First-principles data

[the study of a magnetic slab (r2SCAN)] AlMn₂SiAs₄ (I4̄, no. 82): calculated gap in the insulating spin channel at the face = 0.99 eV